DFT results

Zr2Ni2Sn (space group Cmmm) / r2SCAN meta-GGA / orbital-resolved DOS at EF for Zr 4d (eV⁻¹ per Zr atom) 0.71 / orbital-resolved DOS at EF for Ni 3d (eV⁻¹ per Ni atom) 0.33 / orbital-resolved DOS at EF for Sn 5s (eV⁻¹ per Sn atom) 0.035 / orbital-resolved DOS at EF for Sn 5p (eV⁻¹ per Sn atom) 0.26
Ca2Au5Si (space group I4mm) / r2SCAN meta-GGA / orbital-resolved DOS at EF for Ca 3d (eV⁻¹ per Ca atom) 0.23 / orbital-resolved DOS at EF for Au 5d (eV⁻¹ per Au atom) 0.062 / orbital-resolved DOS at EF for Si 3p (eV⁻¹ per Si atom) 0.35